Formula & Space group & System & Method & Remark & Result \\
\hline
ZnMgSr2 & R3m & - & LDA & - & electronic DOS in a window of about ±0.2 eV centered on the Fermi energy 1.073 states/eV per atom; average Fermi velocity 3.615 10⁵ m/s \\
RhPtLaGe2 & P4/nmm & - & r2SCAN & - & electronic DOS in a window of about ±0.2 eV centered on the Fermi energy 0.411 states/eV per atom \\
SbVS4 & C2/m & isolated sheet, 2-layer & rVV10 & doubtful: the cells may differ in a second way, such as a distortion that only some of them made, so their differences needn't come from the stated change & electronic DOS in a window of about ±0.2 eV centered on the Fermi energy 0.314 states/eV per atom; degree of spin polarisation around EF 38.95 %; largest local magnetic moment (spin contribution) 0.288 μ_B \\
Mo2NbS5Se & Cm & - & r2SCAN+D3(BJ) & - & electronic DOS in a window of about ±0.2 eV centered on the Fermi energy 0.301 states/eV per atom \\